Simulation summary

[rev-vdW-DF2] hydroxylated m-ZrO2(001) with 7.5 bridging OH/nm², band of the Mo-O stretch of O bonded to Mo (one mode per cell) at the reacting site after the step O-H* + MoO2Cl2 → O-MoO2Cl* + HCl, A_cell = 1.1 nm² (remark: the product may have lower forms): mean length of the stretching bonds = 1.702 Å
[r²SCAN+rVV10] Ru(0001) surface with a (2×2) overlayer of O in hcp hollows at 0.25 ML coverage, band of the C-C stretch of CH bonded to two C and Ru (the 3rd highest in wavenumber of 3 such; 3 modes per cell) at the reacting site after the step RuCp2 → C10H9Ru* + H* (RuCp2 dissociates at a C-H bond of a ring), A_cell = 1.0 nm² (remark: the product may have lower forms): mean length of the stretching bonds = 1.438 Å, Cartesian force constant between the bond's two atoms (along the bond) = 25.8 eV/Å², share of the named motion in the band = 55 %
[rev-vdW-DF2] α-cristobalite SiO2(101) surface with 4.9 single silanol groups per nm², band of the O-H stretch of hydrogen-bonded OH bonded to Si (the lower in wavenumber of 2 such; one mode per cell) at the reacting site after the step O-H* + SiMe3(NC4H8) → O-SiMe2(NC4H8)* + CH4, A_cell = 1.6 nm² (remark: the product may have lower forms): mean length of the stretching bonds = 1.057 Å
[rev-vdW-DF2] α-Al2O3(0001) (hydroxylated, bridging OH: 15.3 nm⁻²), band of the symmetric C-H stretch of CH3 bonded to Si (3 modes per cell) at the reacting site before the step O-SiMe3* + TiCl4 → O-TiCl3* + SiMe3Cl (earlier: SiMe3(NMe2) binds at O-H and loses NMe2 as HNMe2), A_cell = 1.4 nm²: mean length of the stretching bonds = 1.104 Å
[rev-vdW-DF2] amorphous InGaZnO4 surface with 6.9 OH groups per nm², band of the O-H stretch of weakly hydrogen-bonded OH bonded to two Zn (one mode per cell) at the reacting site after the step O-AlCl2* + H2O → O-AlCl(OH)* + HCl (earlier: AlCl3 monomer binds at O-H and loses Cl as HCl), A_cell = 1.2 nm² (remark: one small patch, and a learned potential made the glass; the product may have lower forms): mean length of the stretching bonds = 0.978 Å
[r²SCAN+rVV10] uncovered rutile TiO2(110) slab, band of the Mo-O stretch of O bonded to Mo and Ti (mixed with the symmetric Mo-O stretch of O bonded to Mo and two Ti; one mode per cell) at the reacting site after the step MoO2Cl2 → MoO2Cl* + Cl*, A_cell = 1.1 nm² (remark: the product may have lower forms): mean length of the stretching bonds = 1.816 Å, Cartesian force constant between the bond's two atoms (along the bond) = 21.4 eV/Å², share of the named motion in the band = 66 %
[PBEsol] bare monoclinic HfO2(-111), band of the antisymmetric C-H stretch of CH3 bonded to N (the 2nd highest in wavenumber of 3 such; 2 modes per cell) at the reacting site after the step SiMe2(NMe2)2 → SiMe2(NMe2)* + NMe2*, 1.3 nm² cell (remark: the product may have lower forms): mean length of the stretching bonds = 1.106 Å
[rev-vdW-DF2] clean Ge(100)-p(2×2) with buckled dimers, band of the Ge-N stretch of N bonded to two C and Ge (mixed with the motion of the slab's own bonds; the lower in wavenumber of 2 such; one mode per cell) at the reacting site after the step Hf(NEtMe)4 → Hf(NEtMe)3* + NEtMe*, A_cell = 1.3 nm² (remark: the product may have lower forms): mean length of the stretching bonds = 1.889 Å
[rev-vdW-DF2] adsorbate-free Ir(111), band of the C-H stretch of CH bonded to two C and Pt (2 modes per cell) at the reacting site after the step Pt(MeCp)Me3 → C9H15Pt* + H* (Pt(MeCp)Me3 dissociates at a C-H bond of the ring's methyl), A_cell = 1.0 nm² (remark: the product may have lower forms): mean length of the stretching bonds = 1.090 Å
[PBEsol] amorphous Si3N4 with 4.3 F and 4.3 NH per nm², band of the Si-N stretch of NH bonded to two Si (mixed with the Si-F stretch of F bonded to Si; one mode per cell), 1.2 nm² cell (remark: one small patch, and a learned potential made the glass): mean length of the stretching bonds = 1.699 Å
[rev-vdW-DF2] adsorbate-free Ni(111), band of the Ni-O stretch of O bonded to Mo and Ni (2 modes per cell) at the reacting site after the step MoO2Cl2 → MoO2Cl* + Cl*, A_cell = 0.8 nm² (remark: the product may have lower forms): mean length of the stretching bonds = 1.973 Å
[PBEsol] bare Mo(110), band of the antisymmetric C-H stretch of CH3 bonded to Si (2 modes per cell) at the reacting site before the step F* + SiMe3* → SiMe3F (earlier: SiMe3F dissociates at its bond to F), 1.1 nm² cell: mean length of the stretching bonds = 1.103 Å